Computed values

When a Si dangling bond (backed by three N) near the interface of SiO2 on Si3N4 (2.0 Å deep in a-Si$_3$N$_4$, measured from interface 1) is calculated with HSE06 (remark: one site in one model), the net spin polarization N↑ − N↓ in charge state 0 is 1 Bohr magnetons, the nearest-neighbour distance of the Si atom (Si–N), q = 0 is 1.719 Å, the IAO charge on the silicon atom (q = 0) is 1.12 e and the largest atomic Hirshfeld spin population, on Si, charge state 0 is 0.65 Bohr magnetons.

We ran r²SCAN+rVV10 on the initially bare monoclinic HfO$_2$ ($\bar{1}$11) surface after exchanging 5.3 O nm⁻² for 2 Br apiece (lateral cell area of 1.31 nm²) (remark: a rebuilt layer, which a real surface needn't reach) and found that its vacuum-referenced valence-band maximum (VBM) of the slab is -7.32 eV and its CBM of the slab vs. vacuum is -4.23 eV.

We ran r²SCAN+rVV10 on a free-standing (100) film of 4 cation layers cut from anatase (I41/amd) TiO2 (bare) (remark: not checked against measurements; the k-mesh can miss a band edge) and found that its mean IE of the two faces is 7.50 eV, its average electron affinity (EA) of the top and bottom surfaces is 4.68 eV and its calculated band gap (counting any surface states) is 2.8 eV.

We ran r²SCAN+rVV10 on one He atom in ZrO$_2$ glass (at the migration bottleneck of one glass model, inside a ring with 4 Zr and 4 O members, centred 1.54 Å from the nearest atom before gas insertion, tightest contact 1.93 Å from guest He to host O) (remark: not checked against measurements; a learned potential made the glass; bonds of the glass change) and found that its E$_a$ for permeation (highest transition state on the easiest route through the glass vs. the free gas) is 2.30 eV, its diffusion barrier (highest point on the lowest-barrier path through the glass, relative to the lowest-energy site) is 2.12 eV and its ΔE$_{ZPE}$ for the barrier to permeation is 0.10 eV.

When the reaction H* + H* → H2(g) (recombinative desorption) at two neighbouring top atoms (Sc-H and Ga-H) on H-covered GaN(0001) surface (75% H coverage of the top-layer atoms, lateral cell area 1.05 nm²) is calculated with transition-state theory on ωB97M-V//r²SCAN+rVV10 (remark: r2SCAN+rVV10 missed its lab check on barriers), the lg(k/s⁻¹) at 700 °C is 5.4, the lg(k/s⁻¹) at 900 °C is 6.7 and the lg(k/s⁻¹) at 1100 °C is 7.6.

When wurtzite GaN with 4.17% Zn and 2.08% Ta on the cation sublattice (fully relaxed, single Ga$_{45}$Zn$_2$TaN$_{48}$ SQS) is calculated with HSE06 (remark: not checked against measurements), the kt² is 1.7 %.

We ran r²SCAN+rVV10 on a platinum interstitial defect in h-BN (space group P6$_3$/mmc) (remark: this charge state isn't settled) and found that its d$_{NN}$(Pt–N) at q = +2 is 2.37 Å.

We ran r²SCAN + Landauer transport on the CsCl-type IrAl(110) / 7 atomic planes of N-terminated rock-salt TiN(111) / CsCl-type IrAl(110) junction (listed from the bottom up, matched at 6:10:6 surface cells, strained by up to 1.3%, each crystal's close-packed rows turned from the last one's by 19° then 19°) (remark: this method missed its lab check on sharp joins of pure metals; an idealized interface) and found that its RA is 9.17 fΩ m², its R̄ is 73.6 % and its Landauer G/A is 0.08028 ×10¹⁵ S/m².

When the gas-phase dissociative electron attachment e⁻ + MoCl2(OEt) → MoCl2 + OEt⁻ is calculated with CCSD(T)//ωB97X-D3(BJ) (remark: not checked against measurements), the thermodynamic threshold (T = 0 K) is 2.32 eV.

When an H atom (neighbours In at 1.80 Å (which has 4 O), In at 2.05 Å (5 O); nearest O at 2.53 and 2.84 Å) at interstitial H (charge -1; as H on metal; nearest metals In at 1.8 Å, In at 2.0 Å, Zn at 3.0 Å, Zn at 3.0 Å and Zn at 3.2 Å) in a-InGaZnO (In:Ga:Zn = 1:1:4) is calculated with LAK on r²SCAN geometries (remark: such values missed their lab check, which had only other elements; a learned potential made the glass; usually not the lowest form at this charge; includes a lasting rearrangement of the glass), the ²H C_Q is 0.074 MHz and the η (EFG) is 0.05.

When one CO2 molecule on free-standing pristine hexagonal bilayer SiO2 (in its well within the opening) is calculated with HSE06-D3(BJ) on r²SCAN+rVV10 geometries, the calculated gap between the highest occupied and lowest unoccupied states at Γ for a sheet supercell of 84 atoms is 7.39 eV.

When La$_2$Ni$_5$C$_3$ (space group P4/mbm) (r2SCAN-optimized geometry) is calculated with LAK, the product of bulk resistivity and electron mean free path for current along a, with constant mean free path is 91.9 ×10⁻¹⁶ Ω m², the c-axis ρ₀λ figure of merit in the constant-mean-free-path approximation is 75.8 ×10⁻¹⁶ Ω m² and the ratio λ/⟨σ⟩ of mean free path to direction-averaged conductivity (constant λ) is 85.8 ×10⁻¹⁶ Ω m².

When gaseous RuI(CO) (name: carbonyliodoruthenium) is calculated with ωB97X-D3(BJ) (remark: a ground state's spin is unsure), the Hirshfeld charge on Ru is 0.43 e, the Hirshfeld charge on I is -0.35 e, the q$_{Hirshfeld}$(CO) is -0.08 e, the Hirshfeld N$_α$ − N$_β$ for the Ru atom is 2.97, the Hirshfeld N$_α$ − N$_β$ for the I atom is 0.04 and the integrated spin density on the CO ligand (Hirshfeld partitioning) is 0.00.

When self-trapped holes (a peroxide at charge +2) in amorphous In-Ga oxide (In:Ga = 3:1) (charge +2, as a peroxide ion, with O bonded to In at 2.20 Å, In at 2.58 Å, In at 2.60 Å, and O bonded to Ga at 1.85 Å, In at 2.27 Å) is calculated with r²SCAN (remark: a learned potential made the glass), the bond length d(O-O) is 1.500 Å, the highest defect-mode frequency in the harmonic, fixed-host approximation is 851 cm^-1 and the mean Bader charge on those oxygen atoms is -0.72 e.

We ran r²SCAN-D4//ωB97X-D3(BJ) on the gas-phase dissociative ionization e⁻ + Nb(NMe2)3 → Nb(NMe2)2⁺ + NMe2 + 2 e⁻ (remark: not checked against measurements) and found that its thermodynamic threshold (T = 0 K) is 8.71 eV.

When CaAuCd (space group Pnma) (cell setting with b < a < c) is calculated with r²SCAN, the lattice parameter a is 7.363 Å, the b lattice parameter is 4.359 Å and the lattice constant c is 8.795 Å.

When the reaction MoO2Cl2 → MoO2Cl2* (between the inhibitors) at a full inhibitor layer of (dimethylamino)trimethylsilane (bound by SiMe3(NMe2) → SiC5H14N* + ½ H2; 1.9 per nm²) on bare Ru(0001) (1.57 nm² cell, gas at 10 Pa) is calculated with transition-state theory on optB88-vdW//r²SCAN+rVV10 (remark: not checked against measurements; a lower path may exist; from a constrained structure, not a true saddle; the inhibitors move aside, over an unknown barrier; the top may be a constrained point on the way into the layer; with estimated vibrations), the log10(k/s⁻¹) from the adsorbed state at 400 °C is 10.4.

We ran r²SCAN+rVV10 on perovskite-type SrTiO$_3$ in which lanthanum replaces 4 of the strontium atoms and gallium replaces 4 of the titanium atoms in 8 formula units (SQS, no configurational averaging, zero stress, space group: P1) (remark: not checked against measurements) and found that its relative contribution of O orbitals to the VB edge is 0.95, its Ti contribution to the conduction band minimum is 0.87 and its O contribution to the conduction band minimum is 0.09.

We ran GGA-PBEsol on wurtzite AlN with 25% Mg and 12.5% Ta on the cation sublattice ((0001) film, equibiaxial strain +2%, one SQS realization (Al$_{30}$Mg$_{12}$Ta$_6$N$_{48}$), single polarization domain) (remark: the same calculation in r2SCAN+rVV10 missed its lab check) and found that its d$_{33}$,f along the film normal is 20.50 pm/V.

We ran r²SCAN on an O atom (bonded to 3 Ga at 1.90 to 1.93 Å) (the lower in coupling of 2 such) in Ga$_2$O$_3$ in the amorphous phase (undefected host, quenched structure no. 2) (remark: such values missed their lab check; a learned potential made the glass) and found that its ¹⁷O quadrupole coupling constant (C_Q) is 5.79 MHz and its η (EFG) is 0.48.

When Ta6/Mo(110) (lowest-energy structure found, unreacted with the surface) is calculated with r²SCAN+rVV10 (remark: this method missed its lab check), the cluster binding energy per atom vs. separated adatoms on the surface (positive = bound) is 0.73 eV, the detachment energy of one atom to an isolated adatom is 1.17 eV, the formation energy per metal atom (reference: bulk metal) is 0.50 eV, the per-atom atomization energy of the supported cluster, to free atoms and the bare surface is 7.81 eV, the energy required to break up into separate 4- and 2-atom clusters on the surface is 1.20 eV and the energy required to break up into separate 3- and 3-atom clusters on the surface is 1.36 eV.

When the ligand transfer F* + AlCl3 → Cl* + AlFCl2, which hands Cl to a top Al atom (originally bonded to 5 F) on (01$\bar{1}$2) surface of α-AlF$_3$ at its pentacoordinate site (lateral cell area of 1.92 nm²) is calculated with HSE06-D3(BJ)//r²SCAN+rVV10 (remark: not checked against measurements; the ligand ends on another atom), the energy of reaction between the separated reactants and the separated products is 0.09 eV.

We ran HISS + transition-state theory with r²SCAN prefactors on interstitial hydrogen in amorphous indium gallium zinc oxide (In:Ga:Zn = 2:2:1) (sample-averaged) (remark: a learned potential made the glass; the activation energy is too high, to judge by measurements) and found that its common logarithm of the defect's diffusion coefficient in cm² s⁻¹, charge state +1, 100 °C is -19.9, its common logarithm of the defect's diffusion coefficient in cm² s⁻¹, charge state +1, 200 °C is -15.9, its common logarithm of the defect's diffusion coefficient in cm² s⁻¹, charge state +1, 300 °C is -13.3 and its common logarithm of the defect's diffusion coefficient in cm² s⁻¹, charge state +1, 400 °C is -11.5.

We ran HISS on platinum incorporated on the silicon sublattice in β-Si$_3$N$_4$ (space group P6$_3$/m) (net magnetization 1 μB (q = +1), 0 μB (q = 0)) (remark: this method missed its lab check) and found that its charge-state transition level (0/+1) referenced to the VBM is 1.13 eV and its charge-state transition level (0/+1) under the CBM is 5.49 eV.

We ran transition-state theory on optB88-vdW//r²SCAN+rVV10 on the reaction O-H* + MoCp2H2 → O-MoH2(C5H5)* + CpH (MoCp2H2 = bis(cyclopentadienyl)dihydridomolybdenum) at a full inhibitor layer of (dimethylamino)trimethylsilane (bound by SiMe3(NMe2) + H* → SiC3H9* + C2H7N; 2.7 per nm²), less one molecule per cell, on a-Al$_2$O$_3$ with a surface OH coverage of 7.2 per nm² (1.11 nm² supercell, gas pressure 10 Pa) (remark: not checked against measurements; one patch of a glass that a learned potential made; the slab has a lower form; with estimated vibrations) and found that its activation energy for reaction out of the adsorbed state from the Arrhenius equation at 250 °C is 2.01 eV, its log10(k/s⁻¹) from the adsorbed state at 250 °C is -7.1, its base-10 logarithm of the reverse rate coefficient in s⁻¹ at 250 °C is 5.4 and its log10 of the reaction probability per impingement at T = 250 °C is -14.8.

When electron-impact ion-pair formation from gas-phase SF$_5$Br giving SF$_5$⁺ and Br⁻ is calculated with r²SCAN-D4//ωB97X-D3(BJ) (remark: not checked against measurements), the thermodynamic threshold (T = 0 K) is 8.29 eV.

We ran transition-state theory on HSE06-D3(BJ)//r²SCAN+rVV10 with a ωB97M-V cluster correction on the etch step (*GeH)(*Si)2SiH + H2O(g) → (*GeH)(*Si)SiH(OH) + *SiH (H2O breaking the Si-Si back bond) on H-terminated Si$_{0.5}$Ge$_{0.5}$(100)-(2×1) with one H per dimer atom (target Si bound before the step to H at 1.49 Å, Ge at 2.46 Å and two Si neighbours at 2.35 and 2.36 Å, 2.36 Å bond severed, in-plane cell area 1.22 nm²) (remark: r2SCAN+rVV10 missed its lab check on barriers; one random arrangement of the alloy) and found that its base-10 logarithm of the reaction rate in s⁻¹ per unoccupied site, starting from the gaseous reactant at 1 Torr and 25 °C is -20.9, its base-10 logarithm of the reaction rate in s⁻¹ per unoccupied site, starting from the gaseous reactant at 1 Torr and 250 °C is -10.9, its base-10 logarithm of the reaction rate in s⁻¹ per unoccupied site, starting from the gaseous reactant at 1 Torr and 600 °C is -5.5, its log10 of the rate constant in s⁻¹ for passage from the adsorbed state through the TS at 25 °C is -15.6 and its log10 of the rate constant in s⁻¹ for passage from the adsorbed state through the TS at 250 °C is -4.4.

When a surface Al atom (bonded to O and 3 N; 1.6 Å below the surface's top heavy atom; one of 6 alike) of AlN(10-10), with one OH on each top Al and one H on each top N is calculated with HSE06 ΔSCF on r²SCAN+rVV10 geometries (remark: its lab check passed, but had no case like this; the surface is metastable, as it has a lower form), the Al 2p3/2 core-level shift with respect to the substrate line is 0.16 eV.

When a gain peak (mostly the Si-H stretch of SiH bonded to three Si) in the infrared difference spectrum (after less before, reacting groups only, field normal to the surface, 20 cm-1 line width) of the step SiH4(g) → SiH3* + H* (at the two atoms of one dimer (bare Si and bare Si)) on adsorbate-free Si(001)-(2x1) (lateral cell size 2.4 nm²) is calculated with r²SCAN+rVV10 (remark: the product may have lower forms), the harmonic frequency ω is 2158 cm^-1.

When the gas-phase reaction SnMe3(nPr) → SnMe3 + nPr is calculated with CCSD(T)//PBE0-D3(BJ), the enthalpy of bond dissociation at 298 K is 282.3 kJ mol⁻¹.

We ran RPBE on rescaled r²SCAN geometries on an excess oxygen atom in a-Ta$_{36}$Si$_{14}$N$_{50}$ (in one cell, at the highest saddle of the easiest endless path, with nearby atoms Si 1.80, Si 1.86, Ta 2.11, Ta 2.17 Å away, without zero-point energy) (remark: not checked against measurements; for H in metallic glasses such barriers are mostly above the measured ones; a learned potential made the glass) and found that its overall activation barrier per atom for permeation from triplet O$_2$ in the gas phase is -0.96 eV and its E$_a$ for diffusion is 2.77 eV.

When the reaction SiICH3* → SiCH3* + I* on Si-terminated NbSi2(10-12) is calculated with RPBE//rev-vdW-DF2 (remark: not checked against measurements), the reaction energy for separately adsorbed reactants and products is -0.98 eV.